* NaSiB3 (No. 62): DD-RSH-CAM theoretical band-gap energy 0.82 eV